Sn2B2O7 (C2/m) was studied in DFT-r2SCAN, where its net magnetic moment μ equals 0.00 μB/atom.

Within DFT-r2SCAN, YWN3 (Pbca) (spin-restricted) is found to have an enthalpy of formation of -1.21 eV per atom.

YCoB2O6 (P21/c) was studied in r2SCAN+U, where its volume per atom equals 8.9 Å3/atom.

Within DFT-r2SCAN, a (20-1)-oriented Co3Se4 surface (C2/m) is found to have a specific surface energy of 0.41 J/m2.

Within r2SCAN+rVV10, Ni2Ir2S5 (Cm) is found to have an enthalpy of formation of -0.50 eV per atom.

Nb2SeO6 (P21) was studied in r2SCAN+rVV10, where its enthalpy of formation equals -2.39 eV per atom.

Within DFT-r2SCAN, Sc2V2O7 (Fd-3m) is found to have a shear modulus μ of 99 GPa and a Young modulus of 259 GPa.

Within DFT-r2SCAN, MnAl9Si2 (P-3m1) is found to have a volume per atom of 15.2 Å3/atom.

NiAu2ZrO4 (C2/m) was studied in r2SCAN+U, where its theoretical minimum direct band gap equals 1.41 eV.

Within DFT-r2SCAN, Ti2SiAs (Cmcm) is found to have a net magnetic moment μ of 0.00 μB/atom.

Within DFT-HSE06, Cs4Sn2Ge7 (Fmm2) is found to have a theoretical band-gap energy of 1.50 eV.

a (110)-oriented BaGeBi2 surface (I-42d) was studied in r2SCAN+rVV10, where its ionization potential (IP) equals 3.66 eV.